Calculated properties

Q: What does HISS give for monoclinic Ag8Sn3 in C2/m?
A: The electronic DOS in a window of about ±0.4 eV centered on the Fermi energy is 0.247 states/eV per atom.

Task: estimate the r2SCAN result for hexagonal NbPdGe in P-62m.
Answer: electronic DOS in a window of about ±0.4 eV centered on the Fermi energy 0.691 states/eV per atom

Task: estimate the r2SCAN result for neutral V_Al in trigonal Sr3ZrAl2O9 in P-3m1 (45-atom simulation cell).
Answer: electronic DOS in a window of about ±0.4 eV centered on the Fermi energy 0.700 states/eV per atom

Q: What does r2SCAN+SOC give for neutral V_Ag in rhombohedral Sc4AuAg2In in R-3m (32-atom simulation cell)?
A: The electronic DOS in a window of about ±0.4 eV centered on the Fermi energy is 0.769 states/eV per atom.

Q: What does PBEsol give for neutral Co_Si in hexagonal Co7Ge2Si2 in P-6m2 (33-atom simulation cell)?
A: The electronic DOS in a window of about ±0.4 eV centered on the Fermi energy is 1.102 states/eV per atom, the spin polarization near the Fermi level is -28.56 %, the net magnetic moment of the simulation cell (spin only) is 13.46 μ_B and the largest single-site spin moment (m_max) is 1.672 μ_B.

Task: estimate the r2SCAN+rVV10 result for Ge substituting for Si (next to 6 Fe, 1 Ir and 6 Si) in Fe3IrSi4 in R3 (1 in 16).
Answer: electronic DOS in a window of about ±0.4 eV centered on the Fermi energy 0.463 states/eV per atom, spin polarization near the Fermi level -50.60 % and net magnetic moment of the simulation cell (spin only) 12.4 μ_B

Q: What does r2SCAN+SOC give for trigonal Nb2W2STe7 in P3m1?
A: The electronic DOS in a window of about ±0.4 eV centered on the Fermi energy is 0.461 states/eV per atom.

Q: What does PBEsol give for cubic manganese aluminum (MnAl) in Pm-3m?
A: The electronic DOS in a window of about ±0.4 eV centered on the Fermi energy is 0.975 states/eV per atom, the spin polarization near the Fermi level is -76.44 % and the largest single-site spin moment (m_max) is 1.847 μ_B.
In the lab, MnAl (τ, P4/mmm) shows an ordered moment of 1.94 μB (for Mn).

Task: estimate the r2SCAN result for a neutral Cs vacancy in Cs2Lu2Bi2S in I4/mmm (35-atom cell).
Answer: electronic DOS in a window of about ±0.4 eV centered on the Fermi energy 0.292 states/eV per atom

Task: estimate the HSE06 result for Au_W in trirutile WV2O6 (substitution level 1/4) (remark: doubtful: the cell isn't fully relaxed).
Answer: electronic DOS in a window of about ±0.4 eV centered on the Fermi energy 0.062 states/eV per atom, spin polarization near the Fermi level 97.97 %, net magnetic moment of the simulation cell (spin only) 11 μ_B and largest single-site spin moment (m_max) 1.613 μ_B

Task: estimate the r2SCAN+rVV10 result for Pd_Ru in cubic NbRuCu4 in F-43m (with 12.5% palladium).
Answer: electronic DOS in a window of about ±0.4 eV centered on the Fermi energy 0.529 states/eV per atom

Q: What does r2SCAN+rVV10+SOC give for BaPt4Al6 in P-6m2?
A: The electronic DOS in a window of about ±0.4 eV centered on the Fermi energy is 0.347 states/eV per atom.